Calculated properties

Formula, Space group, Functional, Density [g cm⁻³], Energy of cohesion [eV/atom], DOS at the Fermi level [per eV per atom], experimental value
NiSi2, Fm-3m, r2SCAN, 4.89, 5.01, 0.268, density = 4.8 g/cm³ (300 K)